According to rVV10, thiourea (thiocarbamide) (space group No. 62) (pressure: 4 GPa) has an average electron effective mass of 1.29 mₑ.
According to LDA+U, LuAgS2 (space group No. 109) has an average electron effective mass of 0.23 mₑ.
At the rev-vdW-DF2 level, ordered Mo0.25W0.75Te2 (space group No. 44) (biaxial ε∥ = -2%, (010) plane) (remark: doubtful) shows an average electron effective mass of 0.40 mₑ.
According to DFT (PBEsol), Mg3ZnAl2P2N8 (space group P1) has an average electron effective mass of 0.37 mₑ.
According to rVV10, CH3F2NOS (space group No. 2) (pressure: 1 GPa) has an average electron effective mass of 1.27 mₑ.
At the HSE06 hybrid DFT level, AcInOSe2 (space group No. 129) (using the AcInOS2 cell parameters) shows an average electron effective mass of 1.03 mₑ.
At the DFT (PBEsol) level, CsLuCdS3 (space group Cmcm) (remark: doubtful) shows an average electron effective mass of 0.55 mₑ.
At the HSE06+D3 level, cinnabar (HgS) (space group P3221) (+1.5% shear strain between [1-100] and [11-20]) shows an average electron effective mass of 0.54 mₑ. As measured, unstrained HgS (zinc blende, F-43m) has an electron mass of 0.05 m_e.
According to rVV10, C4Cl4S3 (space group No. 2) (pressure: 3 GPa) has an average electron effective mass of 1.38 mₑ.
At the EV93 level, ordered GaSe0.75S0.25 (space group No. 186) (uniaxial strain ∥ [1-100]: +2.4%, transverse dimensions constant) shows an average electron effective mass of 0.20 mₑ.
At the PBEsol+D3(BJ) level, BeZn2SeTe2 (space group No. 156) shows an average electron effective mass of 0.12 mₑ.
According to DFT (PBEsol), CaMgO4 (space group No. 2) (P-1 site ordering, fraction of unlike pairs = 58%) (remark: doubtful) has an average electron effective mass of 2.09 mₑ.